When an O atom (bonded to 2 In, 1 Ga and 1 Zn; 3.96 Å from the defect) at interstitial H (charge -1; as a hydroxyl; nearest metals Ga at 2.4 Å, In at 2.6 Å, In at 2.7 Å, Ga at 2.7 Å and Ga at 2.9 Å) in reduced-density amorphous InGaZnO₄ (ρ = 5.53 g cm⁻³) is calculated with r²SCAN (remark: such values missed their lab check; a learned potential made the glass; metals trap two of the electrons, and in HSE06 such forms are almost never as stable as charge +1), the quadrupole coupling C_Q of ¹⁷O is -2.97 MHz and the field-gradient asymmetry η is 0.88. When the reaction O-H* + HfCp2Cl2 → O-Hf(C5H5)Cl2* + CpH (HfCp2Cl2 = dichlorobis(cyclopentadienyl)hafnium) on a-SiO₂ with an OH site density of 4.1 sites/nm² (1.45 nm² cell) is calculated with HSE06-D3(BJ)//r²SCAN+rVV10 (remark: not checked against measurements; includes a surface proton's move; one patch of a glass that a learned potential made; the slab has a lower form), the reaction energy (from the separated reactants to the adsorbed products) is -1.17 eV, the reaction energy (from the separated reactants to the separated products) is -0.78 eV and the desorption energy of the gaseous product is 0.39 eV.